formula & space group & system & theory & remark & result \\
\hline
reaction Ta((CH3)3CN)(HN(CH3)2)(NH)* → Ta((CH3)3CN)(NH)* + HN(CH3)2* on N-terminated ε-TaN(10-11) & - & - & rev-vdW-DF2 & this method missed its lab check; the saddle is mainly another motion than the bond's breaking & activation barrier from the adsorbed reactant 1.44 eV \\
cross-layer V_Se–S_Se complex in freestanding single-layer 2H-WSe2 & - & - & dielectric-dependent range-separated hybrid r²SCAN & - & most stable charge with Fermi level in mid gap 0.00 e; highest stable charge 0.00 e; lowest stable charge -1 e \\
zirconium & P63/mmc, no. 194 & Zr-site Mn at an ⟨a⟩ edge dislocation of the prismatic slip system, b = 1/3⟨11-20⟩, line direction [0001], slip plane (1-100), one defect per 10.2 Å of dislocation line & RPBE on PBEsol geometries & the same calculation in r2SCAN missed its lab check in other metals & binding energy to the dislocation (positive if they attract) 0.46 eV \\
ordered PbZr0.5Ti0.5O3 & R3m, no. 160 & Ga atom occupying a Ti lattice site (Ga(Ti)) & DD-RSH-CAM & a further charge may be stable; this method missed its lab check & lowest stable charge -1 e \\
otherwise adsorbate-free AlN(10-10) & - & reaction Al(CH3)2* → AlCH3* + CH3* (decomposition of an adsorbed fragment; the group's CH3 moves to a surface Al atom that is three or more bonds from its site, and its Al atom bonds to a surface N atom that is two bonds from its site) at two bonded surface atoms (Al-H and N-Al(CH3)2), simulation cell of area 1.23 nm² & r²SCAN+rVV10 & not checked against measurements & reaction energy -0.32 eV; reaction energy (to the product, at the best site found) -0.58 eV \\
amorphous In-Ga-Zn oxide (In:Ga:Zn = 1:4:1) & - & H atom (neighbours Ga at 1.60 Å (which has 4 O); nearest O at 2.78 and 2.80 Å) at an O vacancy holding one H (charge +1; as H on metal; the missing O was bonded to 1 In and 2 Ga; nearest metals Ga at 2.1 Å, In at 2.5 Å, Ga at 2.6 Å, Ga at 3.2 Å and Ga at 3.4 Å) & LAK on r²SCAN geometries & such values missed their lab check, which had only other elements; a learned potential made the glass & quadrupole coupling C_Q of ²H 0.071 MHz; field-gradient asymmetry η 0.02 \\
reactant-side complex (gas-phase protolysis, W(NH2)3Cl3 + NH3 → W(NH2)4Cl2 + HCl) & - & spin singlet & PW6B95-D3(BJ)//ωB97X-D3(BJ) & not checked against measurements & enthalpy at 298 K relative to the separated reactants -29.7 kJ/mol \\
amorphous In-Ga oxide (In:Ga = 2:1) & - & In atom (bonded to 6 O; 3.63 Å from the defect) at interstitial H (charge +1; as a hydroxyl; nearest metals In at 2.5 Å, In at 2.6 Å, Ga at 2.6 Å, In at 3.0 Å and In at 3.3 Å) & r2SCAN meta-GGA & not checked against measurements; a learned potential made the glass; without the cell's charged background, about 0.2 eV higher per unit of positive charge; with the core hole its sign may differ & initial-state In 1s binding-energy shift (relative to its element's mean in the defect-free film) -0.09 eV; initial-state In 1s binding-energy shift (relative to the same atom without the defect) 0.00 eV \\
bond-breaking step MoO2Br2* → MoOBr2* + O* on oxygen-precovered molybdenum (321), 10.8 O nm⁻² & - & A = 1.11 nm² & harmonic transition-state theory on r²SCAN+rVV10//rev-vdW-DF2 & the same calculation in rev-vdW-DF2 missed its lab check on clean surfaces' barriers; the layer rearranges into a higher form than its reference, and a lower one may exist; the barrier may be too high, as the path starts above the reactants' lowest state; the saddle has no imaginary mode on a rigid slab; the surface itself rearranges; may be too fast, as any rise to the separated fragments isn't counted & log10 of the forward rate constant in s⁻¹ (200 °C) -0.3; log10 of the forward rate constant in s⁻¹ (300 °C) 1.9; log10 of the forward rate constant in s⁻¹ (400 °C) 3.5 \\
H3PO4-assisted aqueous hydrolysis of the Si-Si bond of SiHF-Si on a cage edge, in a ten-atom silicon cluster model capped with H mimicking a (100) face & - & associative pathway, 3 additional explicit waters, etchant concentration 1 mol/L & B3LYP-D4/C-PCM & this method missed its lab check & Gibbs energy rise at 25 °C (between the two points that set ωB97M-V's barrier) 97.6 kJ/mol \\
Ta diffusion along the (21-31) twin boundary in hcp Ru & - & - & r2SCAN meta-GGA & this method missed its lab check & migration barrier of the pair of substitutional Ta and a vacancy on Ru sites (along [-12-1-3]) 2.24 eV; migration barrier of the pair of substitutional Ta and a vacancy on Ru sites (in the plane, perpendicular to [-12-1-3]) 2.24 eV \\
reaction ZrCpCl3(g) + 7/6 Si3H8(g) → ZrSi2(s) + CpH(g) + 3/2 SiCl2(g) + 25/6 H2(g) & - & - & r²SCAN+rVV10//rev-vdW-DF2 & this method missed its lab check, putting depositions too far uphill & electronic reaction energy 3.49 eV; reaction free energy with each gas at 1 bar (200 °C) 0.88 eV; reaction free energy with each gas at 1 bar (300 °C) 0.39 eV; reaction free energy with each gas at 1 bar (400 °C) -0.11 eV \\
HfZrO4 & Pc & Sr on Hf's site, net spin 1 μB at charge -1 and 0 μB at charge -2 & HISS + one-dimensional multiphonon theory with HSE06 coupling & one charge is never the lowest (negative U); the host also self-traps holes; near or past the s-wave limit, so it only shows fast capture; such values missed their lab check badly, and real capture can be far faster & direct multiphonon capture cross-section at 300 K (hole capture at charge -2) 1.7e-13 cm² \\
IrO(MeCp) adsorbed on Ir(100) & - & - & optB88-vdW//rev-vdW-DF2 & the same calculation in rev-vdW-DF2 missed its lab check; an adsorbate's ring lies on the surface, and has nearly left its metal & formation energy (against Ir(s), CH4(g), H2O(g) and H2(g)) 4.87 eV \\
molybdenum monophosphide & P-6m2, no. 187 & Re diffusion via vacancies, Mo-substitutional, in a pair with V_Mo, rich limits at Δμi = 0 or zero vacancy formation energy, whichever is reached first, without other compounds & RPBE on r²SCAN geometries & the same calculation in r2SCAN missed its lab check; diffusion in real samples may be far faster & activation energy of diffusion with equilibrium vacancies (Mo-rich) 5.78 eV; activation energy of diffusion with equilibrium vacancies (P-rich) 4.53 eV \\
aqueous cleavage of the Si-Si bond of SiH2-SiH2 in the ring SiH2(SiH2)5 (a cluster model of amorphous silicon) by F⁻ & - & associative pathway, 3 additional explicit waters, etchant concentration 1 mol/L & PBE0-D3(BJ)/SMD//B3LYP-D4 & this method missed its lab check; no saddle was found, so a constrained structure stands in for it & Gibbs energy of the second transition state relative to the separated reactants (Si-Si breaks, 25 °C) 101.2 kJ/mol; Gibbs energy of the third transition state relative to the separated reactants (Si-O forms, 25 °C) 97.6 kJ/mol \\
interstitial C at the Σ5 (310)[001] symmetric tilt grain boundary in fcc Cu & - & one C atom per 0.20 nm² of boundary, pulled along its normal at 0 K with the lateral lattice held, 40-site bicrystal 3.6 Å across at its narrowest with boundaries 12 Å apart & RPBE & not checked against measurements; too small to tell from the scatter between runs & change in the ideal tensile strength from the clean boundary's -8.2 % \\
CH3C(CH)NH2 adsorbed on the Pt (111) facet & - & - & RPBE//rev-vdW-DF2 & the same calculation in rev-vdW-DF2 missed its lab check & formation energy (against CH4(g), NH3(g) and H2(g)) 3.54 eV \\
bare β-Si3N4 (0001) surface & - & C atom (in C6H17N2Si; bonded to 3 H and N; C-N 1.50 Å; one of 3 alike) of reacted SiMe2(NMe2)2 (split into C6H17N2Si (on N and Si) and H (on N)), adsorbate coverage of 0.67 per nm² & PBEsol ΔSCF on r²SCAN+rVV10 geometries & not checked against measurements; the surface is metastable, as it has a lower form; other products may be lower & core-level C 1s binding-energy shift (relative to C bonded to 3 H and N in gaseous SiMe2(NMe2)2) 0.60 eV \\
V_O defect in amorphous In-Zn oxide, In/Zn = 1/1 & - & N = 162 atoms, sample 5 & DD-PBE0 + transition-state theory with r²SCAN prefactors & a learned potential made the glass; not checked against measurements; corrected for the glass's own relaxation & log10 of the diffusivity's Arrhenius prefactor in cm²/s (charge +2, 100 to 400 °C) -2.4 \\
zinc-blende ZnS & - & Au atom occupying a Zn lattice site (Au(Zn)), μ_tot(q = +1) = 2 μB, μ_tot(q = 0) = 1 μB & HISS & such values missed their lab check & emission width at 0 K (electron capture at charge +1) 0.20 eV \\
wurtzite BeO & P63mc & Ga on Be's site, charge -1, no free-carrier scattering, 1e20 defects/cm³, averaged over directions & PBEsol (partly with r²SCAN force constants) + T-matrix and Boltzmann transport & the same calculation in r2SCAN missed its lab check on dopants that give free carriers & lattice thermal conductivity at 300 K (with only the defect's mass change) 192 W/(m K) \\
splitting of chemisorbed CH3CCHC(CH2)O into adsorbed CH2CCHC(CH2)O and a hydrogen adatom on Al-terminated NiAl(100) & - & - & harmonic transition-state theory on RPBE//rev-vdW-DF2 & - & log10 of the forward rate constant in s⁻¹ (200 °C) 7.0; log10 of the forward rate constant in s⁻¹ (300 °C) 8.1; log10 of the forward rate constant in s⁻¹ (400 °C) 8.8; log10 of the backward rate constant in s⁻¹ (300 °C, per site at unit coverages) 3.9 \\
Br/W(110) with 7.1 Br atoms nm⁻² adsorbed on the originally clean surface & - & reaction Br(g) → Br(surface), cell area 0.85 nm² & RPBE//r²SCAN+rVV10 & r2SCAN+rVV10 missed its lab check & mean reaction energy (from zero up to this coverage) -3.01 eV \\
La2O3(0001) (hexagonal phase, clean surface) & - & C atom (bonded to O and Mo; one of 4 alike) of intact adsorbed Mo(CO)6, adsorbate coverage of 0.83 per nm² & r²SCAN on r²SCAN+rVV10 geometries & a bond of the surface opens; a little less sure, as it converged slowly & Bader charge of C (with the core hole, counting its charge) 0.27 e; adsorbate's gain of Bader electrons with the core hole (which overstates the charge transfer) 0.16 \\
SiHCl3* → SiHCl2* + Cl* on Si-terminated CoSi2(111) with 9.0 Cl nm⁻² preadsorbed & - & A = 1.12 nm² & optB88-vdW//rev-vdW-DF2 & the same calculation in rev-vdW-DF2 missed its lab check on clean surfaces' barriers; the barrier may be too high, as the path starts above the reactants' lowest state; the saddle has no imaginary mode on a rigid slab; may include a further rebuilding of the surface; the saddle is mainly another motion than the bond's breaking & energy of the transition state relative to the gas-phase reactant 3.37 eV; energy of the transition state less that on the clean surface, both relative to the gas 2.76 eV \\
CH on S's site in free-standing monolayer 1T-PtS2 & - & - & r²SCAN+rVV10 + SOC & such values missed their lab check & transition level above valence band (+1/0) -0.14 eV; transition level below conduction band (+1/0) 2.16 eV; transition level relative to the vacuum level (+1/0) -6.74 eV; transition level above valence band (0/-1) 0.86 eV; transition level below conduction band (0/-1) 1.15 eV; transition level relative to the vacuum level (0/-1) -5.74 eV \\
hydrolysis of the Si–C bond of Si(OH)3-CH3 (a low-k organosilicate cluster model) in aqueous solution & - & 6 additional explicit water molecules, pure water, direct pathway without an adduct, not the lowest path found & ωB97M-V/C-PCM//B3LYP-D4 & this method missed its lab check & Gibbs energy barrier at 25 °C (largest rise from the reactants or any minimum reached first) 217.3 kJ/mol \\
hydroxylated monoclinic ZrO2(-111) surface (4.5 bridging OH/nm²) & - & Zr atom (in C7H11NZr; bonded to N and 5 C, and to 3 O of the surface) of the adsorbed product of the step O-H* + O-Zr(C5H5)(NMe2)2* → (O)2Zr(C5H5)(NMe2)* + HNMe2 (earlier: ZrCp(NMe2)3 binds at O-H and loses NMe2 as HNMe2), adsorbate coverage of 0.75 per nm² & r²SCAN ΔSCF on r²SCAN+rVV10 geometries & its lab check passed, but had no case like this; the product may have lower forms; less sure for a transition metal in a compound & core-level Zr 3d5/2 binding-energy shift (relative to the substrate's own line) -0.53 eV; initial-state part of the Zr 3d5/2 shift (relative to the substrate's own line) -0.45 eV; final-state (screening) part of the Zr 3d5/2 shift (relative to the substrate's own line) -0.08 eV \\
Ge(110) covered with hydrogen except at the reacting site & - & band of the antisymmetric stretch of H bonded to B and Ge (one mode per cell) at the reacting site after the step B2H6(g) → BH3* + BH3(g) (at two bonded surface atoms (bare Ge and bare Ge)), simulation cell of 1.4 nm² & DFT (PBEsol) & not checked against measurements; the product may have lower forms & infrared intensity (per cell, field normal to the surface) 13 km/mol \\
amorphous ternary oxide containing gallium and zinc in a mole ratio of 5 to 1 & - & Ga atom (bonded to 5 O; 2.95 Å from the defect) at interstitial H (charge -1; as H on metal; nearest metals Ga at 1.6 Å, Zn at 2.2 Å, Zn at 2.8 Å, Ga at 2.9 Å and Ga at 3.0 Å) & r2SCAN meta-GGA & such values missed their lab check; a learned potential made the glass; usually not the lowest form at this charge; the sign means little, as η is near 1 & quadrupole coupling C_Q of ⁷¹Ga -7.2 MHz; field-gradient asymmetry η 0.93 \\
amorphous Ga2O3 & - & O atom (bonded to 3 Ga; 2.83 Å from the defect) at an O vacancy (charge 0; the missing O was bonded to 3 Ga; nearest metals Ga at 1.4 Å, Ga at 1.6 Å, Ga at 2.3 Å, Ga at 3.1 Å and Ga at 3.6 Å) & r2SCAN meta-GGA & such values missed their lab check; a learned potential made the glass & quadrupole coupling C_Q of ¹⁷O 6.39 MHz; field-gradient asymmetry η 0.26 \\